Calculated properties

[DFT-HSE06] monoclinic ZrO2 in P21/c, Cu on Zr's site, net spin 2 μB at charge +1 and 1 μB at charge 0 (remark: the same atoms are lower as another defect; the host also self-traps holes; such energies were too low in their lab check): vertical optical ionization energy, hole to the valence band, initial charge state +1 = 1.54 eV
[RPBE on r²SCAN geometries] Hf in P63/mmc, Ga migration by the vacancy mechanism, on Hf's site, paired with a vacancy of Hf (remark: not checked against measurements): migration energy in the (001) plane = 0.82 eV, E_m (3D), upper bound = 0.84 eV, highest transition-state energy among the impurity hops, referenced to the ground-state impurity–vacancy complex = 0.69 eV, impurity–vacancy binding energy (positive if attractive) = 0.05 eV
[PBEsol on r²SCAN+rVV10 geometries] short-circuited Ag/PbZr0.5Ti0.5O3/Ag heterostructure (tetragonal P4mm film, all layers (001)-oriented), 16 cation planes thick, ending in (Zr,Ti)O2 below and PbO above, ordered alloy, fcc Ag strained to fit the film, single domain (remark: not checked against measurements; sensitive to the k-mesh; an interface reacted; a band edge may be pinned at the Fermi level): difference in electron barrier height averaged over both contacts (upward minus downward polarisation) = 0.63 eV
[r²SCAN+rVV10] otherwise H-covered Si(001)-2×1, band of the umbrella of SiH3 bonded to Si (one mode per cell) at the reacting site after the step SiH3CH3(g) → SiH3* + CH3* (at the two atoms of one dimer (bare Si and bare Si)), 2.4 nm² cell (remark: not checked against measurements; the product may have lower forms): integrated IR absorption intensity per cell, polarised along the surface normal = 110 km/mol
[rev-vdW-DF2] incoming O atom adsorbed on Mo(321) with 6.3 I per nm² already on the surface, 1.11 nm² surface supercell (remark: this method missed its lab check on clean surfaces): formation energy (reference species: H2O(g), H2(g)) = -1.39 eV, adsorption energy difference from the bare surface (positive if weaker) = 0.43 eV
[HSE06-D3(BJ)//r²SCAN+rVV10 with a CCSD(T) cluster correction] β-Si3N4(0001) (NH2: 6.0 nm⁻², NH: 6.0 nm⁻²), etch step (*N)SiF3 + H2S(g) → *NH + SiF3(SH)(g) (H2S breaking the last Si-N back bond; once the site has reacted with 2 HF; the site also has a dative bond), 1.50 nm² supercell (remark: r2SCAN+rVV10 missed its lab check on barriers; other bonds change too; the reference surface relaxed to a lower form): activation barrier relative to the adsorbed reactants = 1.42 eV, transition-state energy minus the sum of the isolated reactant energies = 1.07 eV, reverse activation energy relative to the adsorbed products = 1.47 eV, overall E_a (max. rise from any state to a later one, incl. desorption) = 1.42 eV
[DFT-HSE06] monoclinic HfO2 in P21/c, W incorporated on the Hf sublattice paired with Ca incorporated on the Hf sublattice, lowest-energy structure taken separately for each charge (remark: not checked against measurements): relaxation volume ΔV_rel of the 0 charge state = 1.8 Å^3, biaxial strain coefficient of the formation energy, (001) plane, tensile strain positive, charge state q = 0 = -58 meV/%, slope of defect formation energy vs. axial tensile strain, uniaxial stress in the [100] direction, q = 0 = -29 meV/%
[TASK on r²SCAN+rVV10 geometries] 2H-WS2 (P63/mmc) with Sb on 1% of the S sites (3.7×10²⁰ cm⁻³), bulk layered crystal, periodic array of neutral dopants, at the undoped r2SCAN+rVV10 lattice, no spin-orbit coupling (remark: not checked against measurements): number of free holes per dopant atom = 1
[DFT-HSE06] oxygen interstitial defect in a-Ga-Zn-O, Ga/Zn = 2/1, E_F = E_CBM, μ = ½E(O2) (remark: a learned potential made the glass; not checked against measurements, and a related check on crystals missed): site-to-site standard deviation of the formation energy in charge state 0 = 0.17 eV, site-to-site standard deviation of the formation energy in charge state -2 = 0.42 eV
[r²SCAN with semicore states] non-crystalline In-Ga oxide of metal composition In:Ga = 2:1, O atom (bonded to 4 In at 2.16 to 2.21 Å), quenched structure 8, no defects (remark: such values missed their lab check; a learned potential made the glass): NQCC C_Q for ¹⁷O = -1.98 MHz
[PBEsol on HSE06 geometries] C in Fd-3m, N on C's site next to Si on C's site, charge 0, spin 1/2, about Cs symmetry, nucleus: N with 2 C at 1.44 Å and 1 Si at 1.65 Å, part of the defect, 2.04 Å from the atom with the most spin (remark: the sign means little, as η is near 1): ¹⁴N NQCC = -3.60 MHz
[r²SCAN+rVV10//rev-vdW-DF2] Al(CH3CH(CH2)CH3)2Cp adsorbed on Al/Cu-terminated η2-CuAl(001) (axes b < c < a) (remark: the same calculation in rev-vdW-DF2 missed its lab check; an adsorbate's ring lies on the surface, and has nearly left its metal): formation energy relative to gas-phase Al(CH3CH(CH2)CH3)2Cp = -1.81 eV, formation energy referenced to solid Al and gas-phase CH4 and H2 = 10.45 eV
[r²SCAN with semicore states] non-crystalline In-Zn oxide of metal composition In:Zn = 1:3, O atom (bonded to 4 Zn at 1.94 to 2.05 Å), quenched structure 7, no defects (remark: such values missed their lab check; a learned potential made the glass): NQCC C_Q for ¹⁷O = 2.15 MHz
[r²SCAN on HSE06 geometries] α-quartz SiO2, S incorporated on the O sublattice paired with Hf incorporated on the Si sublattice, charge +3, spin 1/2, about C1 symmetry, nucleus: O with 2 Si at 1.62 to 1.63 Å, 2.78 Å from the atom with the most spin: ¹⁷O C_Q = -5.01 MHz, spin-up minus spin-down electron count in the atom's Voronoi cell = 0.044 electrons
[HSE06 on r²SCAN geometries] InGaZnO4 (amorphous, quench rate = 3 K/ps), O atom (bonded to 4 In; 3.69 Å from the defect) at an O vacancy (charge +2; the missing O was bonded to 2 In and 1 Ga; nearest metals In at 2.0 Å, Ga at 2.1 Å, Ga at 2.5 Å, In at 2.7 Å and Ga at 3.3 Å) (remark: such values missed their lab check; a learned potential made the glass): NQCC C_Q for ¹⁷O = -1.36 MHz
[r²SCAN+rVV10] one adsorbed O atom on an Ir(100) substrate (remark: this method missed its lab check on barriers): adatom migration barrier for hopping in the most favorable direction = 0.310 eV